DFT results

r²SCAN+rVV10 gives the orthorhombic MoO3 (100)/trigonal Si3N4 (10-10) interface a work of separation of 1.21 J/m², a shortest distance across of 1.63 Å and an interface dipole of 0.888 eV.
r²SCAN+rVV10 with HSE06 band edges gives InSe (0001) (P63/mmc) on a rhombohedral MoS2 (0001) substrate a valence offset (film less substrate) of 0.0184 eV and a conduction offset (film less substrate) of -0.271 eV.
r²SCAN+rVV10 with HSE06 band edges gives rhombohedral BaTiO3 (11-20) on a tetragonal PbTiO3 (100) substrate a valence offset (film less substrate) of -0.816 eV and a conduction offset (film less substrate) of -0.00741 eV.
r²SCAN+rVV10 gives Fm-3m SrTe(100) on F-43m GaAs(110) a work of separation of 0.303 J/m², a shortest distance across of 2.79 Å and an interface dipole of -0.725 eV.